tetragonal GeSn2N4 (space group I-42d, No. 122), under an applied pressure of 8 GPa by DFT (PBE) → change in volume -10.18 %
trigonal ordered InP0.5Sb0.5 (space group P3m1, No. 156), under an applied pressure of 2 GPa by DFT-LDA → change in volume -3.283 %
γ-CuTi (space group P4/nmm, No. 129), under an applied pressure of 6 GPa by DFT (PBEsol) → change in volume -3.729 %
trigonal SnCd2Se2Te (space group P3m1, No. 156), under an applied pressure of 3 GPa by DFT (PBE) → change in volume -5.009 %